DFT results

At the PET-OMAD-S+D3(BJ) (machine-learned potential) level, an ultrathin sheet of monoclinic HfSnS$_{2}$Se$_{2}$ [#6] (2 layers) shows a cleavage energy of 0.60 J/m2. At the RPBE level, Si5Ge2Sn3 [Cm] shows a density of states within about 0.4 eV of the Fermi energy of 0.089 states/eV per atom. At the r²SCAN+D3(BJ) level, a neutral vacant Bi site ($\mathrm{Va_{Bi}}$) in tetragonal Bi$_{2}$Pd (27-atom cell, Pd-rich) shows a formation energy of 0.21 eV. According to r²SCAN+rVV10, an isolated sheet of GeBiSbTe4 [R3m, No. 160] (1L nanosheet) (remark: doubtful: it includes the strain energy of another functional's geometry) has an E$_{form}$ of -0.10 eV atom⁻¹. At the HSE06 hybrid DFT level, an ultrathin sheet of orthorhombic CrNbSe$_{4}$ [#31] (2 layers) shows a net magnetization of 0.48 Bohr magnetons per atom. At the vdW-DF-cx level, the (001) surface of Ni3Sn2Sb2 [C2/m] (15.1 Å film) shows a density of states within about 0.2 eV of the Fermi energy of 0.449 states/eV per atom. At the GGA-PBE level, the orthorhombic palladium monogermanide (001) surface (12.7 Å film) shows a surface formation energy of 1.18 J/m2. According to GGA-PBE, rhombohedral NaLiSbNbO$_{6}$ [#146] has an a-axis length of 5.372 Å and a c-axis lattice parameter of 13.79 Å.